Computed values

According to r2SCAN, the 10 non-hydroxyl O atoms (those within 4 Å of the defect) at interstitial H (charge -1; as a hydroxyl; nearest metals Zn at 2.4 Å, Zn at 2.5 Å, In at 2.6 Å, Zn at 3.0 Å and Ga at 3.4 Å) in amorphous InGaZnO4 (a-InGaZnO4) (remark: not checked against measurements; a learned potential made the glass; metals trap two of the electrons, and in HSE06 such forms are almost never as stable as charge +1; without the cell's charged background, about 0.2 eV higher per unit of positive charge) has a mean O 1s ΔBE (initial state, same atoms, defective minus defect-free) of -0.25 eV.

At the r2SCAN level, the 13 non-hydroxyl O atoms (those within 4 Å of the defect) at interstitial H (charge -1; as a hydroxyl; nearest metals Ga at 2.4 Å, Zn at 2.5 Å, In at 2.6 Å, Zn at 2.7 Å and Ga at 3.1 Å) in amorphous In-Ga-Zn oxide (In:Ga:Zn = 2:1:1) (remark: not checked against measurements; a learned potential made the glass; metals trap two of the electrons, and in HSE06 such forms are almost never as stable as charge +1; includes a lasting rearrangement of the glass; without the cell's charged background, about 0.2 eV higher per unit of positive charge) shows a mean O 1s ΔBE (initial state, same atoms, defective minus defect-free) of 0.03 eV.

According to r2SCAN, the 15 non-hydroxyl O atoms (those within 4 Å of the defect) at interstitial H (charge -1; as a hydroxyl; nearest metals Ga at 2.3 Å, In at 2.6 Å, Ga at 2.7 Å, In at 3.0 Å and Ga at 3.5 Å) in amorphous indium gallium oxide with an atomic In:Ga ratio of 2:1 (remark: not checked against measurements; a learned potential made the glass; it may ionize in a larger cell; metals trap two of the electrons, and in HSE06 such forms are almost never as stable as charge +1; includes a lasting rearrangement of the glass; without the cell's charged background, about 0.2 eV higher per unit of positive charge) has a mean O 1s ΔBE (initial state, same atoms, defective minus defect-free) of -0.03 eV.

According to r2SCAN, the 14 non-hydroxyl O atoms (those within 4 Å of the defect) at interstitial H (charge -1; as a hydroxyl; nearest metals In at 2.6 Å, Ga at 2.6 Å, In at 2.8 Å, In at 2.8 Å and In at 3.1 Å) in amorphous indium gallium oxide with an atomic In:Ga ratio of 3:1 (remark: not checked against measurements; a learned potential made the glass; it may ionize in a larger cell; metals trap two of the electrons, and in HSE06 such forms are almost never as stable as charge +1; includes a lasting rearrangement of the glass; without the cell's charged background, about 0.2 eV higher per unit of positive charge) has a mean O 1s ΔBE (initial state, same atoms, defective minus defect-free) of 0.12 eV.

At the r2SCAN level, the 13 non-hydroxyl O atoms (those within 4 Å of the defect) at interstitial H (charge +1; as a hydroxyl; nearest metals Zn at 2.2 Å, Zn at 2.3 Å, In at 2.7 Å, In at 2.7 Å and In at 2.8 Å) in amorphous oxide with a metal composition of In:Ga:Zn = 4:1:1 (remark: not checked against measurements; a learned potential made the glass; includes a lasting rearrangement of the glass; without the cell's charged background, about 0.2 eV higher per unit of positive charge) shows a mean O 1s ΔBE (initial state, same atoms, defective minus defect-free) of 0.11 eV.

According to r2SCAN, the 11 O atoms (those within 4 Å of the defect) at an O vacancy (charge +2; the missing O was bonded to 1 In, 1 Ga and 1 Zn; nearest metals Zn at 2.4 Å, In at 2.9 Å, Ga at 3.2 Å, Ga at 3.3 Å and Ga at 3.4 Å) in amorphous oxide with a metal composition of In:Ga:Zn = 1:3:2 (remark: not checked against measurements; a learned potential made the glass; without the cell's charged background, about 0.2 eV higher per unit of positive charge) has a mean O 1s ΔBE (initial state, same atoms, defective minus defect-free) of 0.12 eV.

At the r2SCAN level, the 11 non-hydroxyl O atoms (those within 4 Å of the defect) at interstitial H (charge -1; as a hydroxyl; nearest metals In at 2.6 Å, Zn at 2.7 Å, In at 2.7 Å, In at 2.7 Å and In at 2.8 Å) in amorphous In-Ga-Zn oxide (In:Ga:Zn = 2:1:2) (remark: not checked against measurements; a learned potential made the glass; it may ionize in a larger cell; metals trap two of the electrons, and in HSE06 such forms are almost never as stable as charge +1; includes a lasting rearrangement of the glass; without the cell's charged background, about 0.2 eV higher per unit of positive charge) shows a mean O 1s ΔBE (initial state, same atoms, defective minus defect-free) of -0.05 eV.

At the r2SCAN level, the 12 O atoms (those within 4 Å of the defect) at an O vacancy holding one H (charge +1; as H on metal; the missing O was bonded to 2 Ga and 2 Zn; nearest metals Zn at 1.8 Å, Zn at 2.0 Å, Ga at 2.5 Å, Zn at 3.0 Å and Ga at 3.0 Å) in amorphous gallium zinc oxide with an atomic Ga:Zn ratio of 1:1 (remark: not checked against measurements; a learned potential made the glass; without the cell's charged background, about 0.2 eV higher per unit of positive charge) shows a mean O 1s ΔBE (initial state, same atoms, defective minus defect-free) of 0.04 eV.

According to r2SCAN, the 98 O atoms in amorphous oxide with a metal composition of In:Ga:Zn = 2:2:1 (non-defective cell, melt-quench realization 2) (remark: not checked against measurements; a learned potential made the glass) has an average initial-state O 1s binding energy shift of the 8 atoms bonded to 2 Ga and 1 Zn, relative to the average over all O atoms of -0.03 eV, an initial-state contribution to the oxygen 1s binding-energy shift, averaged over the 6 atoms bonded to 3 Ga and referenced to the average of all oxygen atoms of 0.41 eV, an average initial-state O 1s binding energy shift of the 14 atoms bonded to 2 In and 1 Ga, relative to the average over all O atoms of -0.10 eV, an average initial-state O 1s binding energy shift of the 3 atoms bonded to 2 In and 2 Ga, relative to the average over all O atoms of 0.20 eV, an average O 1s binding energy of the 13 atoms bound to 2 In, 1 Ga and 1 Zn relative to that of all O atoms (initial-state approximation) of 0.22 eV and an average initial-state O 1s binding energy shift of the 4 atoms bonded to 2 In and 1 Zn, relative to the average over all O atoms of -0.51 eV.

At the r2SCAN level, the 13 O atoms (those within 4 Å of the defect) at an O vacancy holding one H (charge +1; as H on metal; the missing O was bonded to 2 In and 2 Zn; nearest metals Zn at 1.8 Å, In at 2.1 Å, In at 2.5 Å, Zn at 2.6 Å and In at 3.1 Å) in amorphous In-Ga-Zn oxide (In:Ga:Zn = 3:1:2) (remark: not checked against measurements; a learned potential made the glass; without the cell's charged background, about 0.2 eV higher per unit of positive charge) shows a mean O 1s ΔBE (initial state, same atoms, defective minus defect-free) of 0.05 eV.

At the r2SCAN level, the 13 non-hydroxyl O atoms (those within 4 Å of the defect) at interstitial H (charge -1; as a hydroxyl; nearest metals Zn at 2.4 Å, Zn at 2.6 Å, Ga at 2.7 Å, In at 2.8 Å and In at 2.8 Å) in amorphous In-Ga-Zn oxide (In:Ga:Zn = 4:2:3) (remark: not checked against measurements; a learned potential made the glass; metals trap two of the electrons, and in HSE06 such forms are almost never as stable as charge +1; without the cell's charged background, about 0.2 eV higher per unit of positive charge) shows a mean O 1s ΔBE (initial state, same atoms, defective minus defect-free) of -0.19 eV.

According to r2SCAN, the 11 non-hydroxyl O atoms (those within 4 Å of the defect) at interstitial H (charge -1; as a hydroxyl; nearest metals Ga at 2.4 Å, In at 2.4 Å, In at 2.7 Å, Ga at 2.9 Å and In at 2.9 Å) in amorphous In-Ga-Zn oxide (In:Ga:Zn = 5:1:3) (remark: not checked against measurements; a learned potential made the glass; the structure isn't a minimum in HSE06; metals trap two of the electrons, and in HSE06 such forms are almost never as stable as charge +1; includes a lasting rearrangement of the glass; without the cell's charged background, about 0.2 eV higher per unit of positive charge) has a mean O 1s ΔBE (initial state, same atoms, defective minus defect-free) of -0.06 eV.

According to r2SCAN, the 14 O atoms (those within 4 Å of the defect) at an O vacancy (charge +2; the missing O was bonded to 2 In and 1 Ga; nearest metals In at 2.0 Å, In at 2.2 Å, Ga at 2.3 Å, In at 3.6 Å and Zn at 3.8 Å) in amorphous oxide with a metal composition of In:Ga:Zn = 10:1:1 (remark: not checked against measurements; a learned potential made the glass; includes a lasting rearrangement of the glass; without the cell's charged background, about 0.2 eV higher per unit of positive charge) has a mean O 1s ΔBE (initial state, same atoms, defective minus defect-free) of 0.12 eV.

According to r2SCAN, the 98 O atoms in amorphous In-Ga-Zn oxide (In:Ga:Zn = 3:1:1) (defect-free, quenched sample 4) (remark: not checked against measurements; a learned potential made the glass) has an average initial-state O 1s binding energy shift of the 11 atoms bonded to 3 In and 1 Ga, relative to the average over all O atoms of 0.24 eV, an average initial-state O 1s binding energy shift of the 12 atoms bonded to 3 In and 1 Zn, relative to the average over all O atoms of 0.05 eV, an initial-state contribution to the oxygen 1s binding-energy shift, averaged over the 12 atoms bonded to 4 In and referenced to the average of all oxygen atoms of 0.00 eV and an average O 1s binding energy of the 3 atoms bound to 1 In, 1 Ga and 1 Zn relative to that of all O atoms (initial-state approximation) of -0.15 eV.

At the PBEsol on HSE06+D3(BJ) geometries level, the model's 7 O atoms bonded to two Al in the amorphous Al2O3 in a stack of amorphous Al2O3 layer on the SnO(001) substrate (remark: atoms' shifts narrowly missed their lab check; one small model of the interface; includes this model's interface dipole) shows a mean initial-state O 1s BE shift vs. the mean line inside the SnO of -1.62 eV, a minimum initial-state ΔBE(O 1s) vs. mean line in the SnO interior of -2.36 eV and a top of the range of initial-state O 1s core-level shifts referenced to the average line inside the SnO of -1.22 eV.

According to r2SCAN, the 11 O atoms (those within 4 Å of the defect) at an O vacancy (charge 0; the missing O was bonded to 2 Ga and 2 Zn; nearest metals Ga at 1.4 Å, Ga at 1.6 Å, Zn at 2.1 Å, Zn at 2.5 Å and Zn at 3.3 Å) in amorphous oxide with a metal composition of In:Ga:Zn = 1:3:6 (remark: not checked against measurements; a learned potential made the glass) has a mean O 1s ΔBE (initial state, same atoms, defective minus defect-free) of -0.09 eV.